DFT results

Sc-substituted polar orthorhombic HfO2 with Sc on 6.25% of cation sites and 1.56% of the O sites vacant to compensate it, (001) film at +1% biaxial strain, one quasi-random Hf30Sc2O63 cell / DFT (PBEsol) (remark: not checked against measurements) / mean static dielectric constant at fixed strain 23.2 / out-of-plane static relative permittivity of the film, strain-clamped 23.4 / average high-frequency dielectric constant ε∞ 5.09 / clamped static relative permittivity along a (long axis) 20.6 / constant-strain static dielectric constant, b-axis component 25.5 / κ along the polar axis c (static, fixed strain) 23.4
a-InGaZnO (In:Ga:Zn = 10:1:1), O atom (neighbours Zn at 1.98 Å (which has 5 O), In at 2.19 Å (5 O), In at 2.24 Å (6 O), In at 2.37 Å (6 O); 2.38 Å from the defect) at an O vacancy (charge +2; the missing O was bonded to 2 In and 1 Zn; nearest metals In at 2.1 Å, Zn at 2.2 Å, In at 2.6 Å, In at 3.3 Å and In at 3.4 Å) / HSE06 on r2SCAN geometries (remark: such values missed their lab check; a learned potential made the glass) / C_Q (e²qQ/h) of ¹⁷O 3.82 MHz / electric field gradient asymmetry parameter 0.82
the reaction CH3CH2CH2* → CH3CH2CH* + H* on Si-terminated PtSi(011) (axes b < a < c) / harmonic transition-state theory on rev-vdW-DF2 (remark: this method missed its lab check on barriers; the barrier may be too low, as DFT didn't follow the whole path) / log₁₀ of the forward rate constant kf (s⁻¹) at 200 °C -4.4 / log₁₀ of the forward rate constant kf (s⁻¹) at 300 °C -1.4 / log₁₀ of the forward rate constant kf (s⁻¹) at 400 °C 0.7 / base-10 logarithm of the per-site reverse rate constant in s⁻¹ at 300 °C and unit coverages 4.7
adsorbed F atom on the bare (110) surface of IrO2, coverage 0.83 per nm² / r2SCAN+rVV10 (remark: the thin slab distorts) / net charge of the adsorbed species by Bader partitioning -0.58 e / adsorbate-induced work function change 0.45 eV / adsorbate spin magnetic moment from Hirshfeld partitioning (absolute value) 0.00 Bohr magnetons
bond cleavage in MoO(NH)* yielding MoON* and H* on the Mo/N-terminated (001) facet of β-phase Mo2N / r2SCAN+rVV10//rev-vdW-DF2 (remark: the same calculation in rev-vdW-DF2 missed its lab check) / activation energy from the adsorbed reactant 1.69 eV
h-BN-like Al0.75Sc0.25N with 18.8% Ti and 6.25% compensating vacancies on the cation sublattice, constrained to be planar, stress-free, one quasi-random Al24Sc12Ti9N48 cell / DFT-LDA (remark: not checked against measurements) / cell length a 3.407 angstrom / cell parameter c 4.234 angstrom
clean Cu(100), reaction BuSH → SH* + C4H9* (BuSH = butanethiol), 1.01 nm² cell / optB88-vdW//r2SCAN+rVV10 (remark: not checked against measurements) / annealed-surface reaction energy, separated reactants to adsorbed products -1.21 eV
dried a-SiO2 with strained, exposed Si atoms and 1.4 free OH groups per nm², F atom (bonded to B; one of 3 alike) of intact adsorbed BF3, coverage 0.69 per nm² / r2SCAN+rVV10 (remark: one small patch, and a learned potential made the glass; the surface is metastable, as it has a lower form; at best metastable, as a reacted form is lower) / F–B bond length 1.37 angstrom / vertical distance above the highest heavy atom of the adsorbate-free surface 0.4 angstrom